Computed values

BaIrRhB$_2$ [No. 119] was studied in r2SCAN+SOC, where its formation energy equals -0.60 eV/atom.
The (100) surface plane of ScSbTe [No. 139] (t$_{film}$ = 8.3 Å) was studied in DFT-r2SCAN, where its surface energy equals 0.52 J/m2.
SrAgCrTe$_3$ [No. 11] was studied in PBEsol+DMFT, where its largest lasting moment of a d shell in the paramagnet equals 3.494 μB and its largest instantaneous moment of a d shell equals 3.678 μB.
Within DFT-PBEsol, the neutral silicon vacancy (site 4 of 5) in SnSi$_5$C$_2$Ge$_4$ [No. 1] (vs. pure elements, 24 atoms/cell) (remark: doubtful: it relaxed to a cell whose proportions differ from the given one's by over 8%) is found to have a formation energy of -0.75 eV.
The (100) surface plane of CaMn$_2$NP [No. 63] (t$_{film}$ = 7.1 Å) was studied in DFT-PBEsol (remark: doubtful), where its spin polarisation near the Fermi level equals -2.50 %.
BaIr$_8$P$_4$ [No. 87] was studied in r2SCAN+SOC, where its density of states within about 0.4 eV of the Fermi level equals 0.388 states/eV per atom.
Within PET-OMat-S (machine-learned potential), Sr4AuGa [P4/mmm] is found to have a bulk modulus of 20 GPa.
Within r2SCAN+D3(BJ), a gold dopant on a tin site in Sr$_3$Sn$_2$O$_7$ [No. 63] (substitution level 1/4) (remark: doubtful: the cell's symmetry or starting geometry may have kept it from a lower structure) is found to have a substitution energy of 6.68 eV.